Compound  Space group  Case  Method  Result
Sn3S2Se4  P-3m1, #164  with the lattice vectors of Zr3S2Se4  r²SCAN+rVV10  lowest ω_opt(Γ) (< 0 if imaginary) 20.72 cm-1
Zn2MgSSe2  P3m1, #156  -  PET-OMat-S (machine-learned potential)  lowest ω_opt(Γ) (< 0 if imaginary) -58.22 cm-1
chalcopyrite copper indium telluride  -  (110) biaxial strain, ε = -1.5%  PET-OMAD-S (machine-learned potential)  lowest ω_opt(Γ) (< 0 if imaginary) 43.81 cm-1
lanthanum nickel germanide (La2Ni3Ge)  P-6m2, #187  -  HISS+SOC  lowest ω_opt(Γ) (< 0 if imaginary) 71.36 cm-1
molybdenum niobium tantalum carbide (MoNb2TaC4)  Pmmm, #47  -  DFT (PBEsol)  lowest ω_opt(Γ) (< 0 if imaginary) 83.19 cm-1
Pb4SSe2Te  Cmmm, #65  -  DFT-LDA  lowest ω_opt(Γ) (< 0 if imaginary) 28.62 cm-1
IrPdCuGa intermetallic  F-43m, #216  at 2.5 gigapascals  DFT (PBEsol)  lowest ω_opt(Γ) (< 0 if imaginary) 152.1 cm-1
ZnIn2S2Se2  P1  at 6 GPa  hybrid DFT (HSE06)  lowest ω_opt(Γ) (< 0 if imaginary) 73.34 cm-1
MoLuO4Br  P-1, #2  uniaxial ε_[001] = +1.6%, ε⊥ = 0  hybrid DFT (HSE06)  lowest ω_opt(Γ) (< 0 if imaginary) 52.91 cm-1
RbCuTe  P63/mmc  -  DFT (r2SCAN)  lowest ω_opt(Γ) (< 0 if imaginary) 51.64 cm-1; average κL at 300 K 2.634 W/m-K; κph(300 K) perpendicular to the c axis 3.262 W/m-K; κph ∥ c at 300 K 1.377 W/m-K; directionally averaged lattice thermal conductivity at 300 K without isotope scattering 2.666 W/m-K
rubidium sodium gold antimonide (RbNaAuSb)  Ama2, #40  -  DFT (r2SCAN)  lowest ω_opt(Γ) (< 0 if imaginary) 34.33 cm-1
magnesium mercury oxide (MgHgO2)  R-3m, #166  at 4 gigapascals  DFT (PBEsol)  lowest ω_opt(Γ) (< 0 if imaginary) 126.8 cm-1
nickel copper antimonide (NiCuSb2)  P-3m1, #164  -  DFT (PBEsol)  lowest ω_opt(Γ) (< 0 if imaginary) 116.9 cm-1
BaSn2 intermetallic  P-3m1, #164  -  SevenNet-0 (machine-learned potential)  lowest ω_opt(Γ) (< 0 if imaginary) 57.61 cm-1
Ir2PdZn4 intermetallic  I4/mmm, #139  -  PET-OMAD-S (machine-learned potential)  lowest ω_opt(Γ) (< 0 if imaginary) 53.11 cm-1
MoO2I2  C2/c, #15  at 4 gigapascals  rVV10  lowest ω_opt(Γ) (< 0 if imaginary) 46.49 cm-1